With PBEsol, we obtain for a La_{i}[0] center in La2YPt2 (No. 127) (30 atoms per supercell) a DOS within ~0.4 eV of EF of 0.900 states/eV per atom.

Calculations on Ba3In4Ge2 (No. 12) with PBEsol yield a smallest interatomic separation of 2.799 angstrom.